Simulation summary

With LAK on r²SCAN geometries, we obtain for an In atom (bonded to 5 O; 3.55 Å from the defect) at interstitial H (charge +1; as a hydroxyl; nearest metals Zn at 2.3 Å, Zn at 2.3 Å, In at 2.6 Å, In at 2.9 Å and In at 3.0 Å) in amorphous 3:1:2 indium-gallium-zinc oxide (remark: such values missed their lab check, which had only other elements; a learned potential made the glass; the sign means little, as η is near 1) a ¹¹⁵In nuclear quadrupole coupling constant (C_Q) of 272 MHz.